Sc3InO6 (space group R-3); PBEsol; static dielectric constant 15